Pb2SbI (R-3m) by r2SCAN+rVV10 -> computed least direct gap 0.17 eV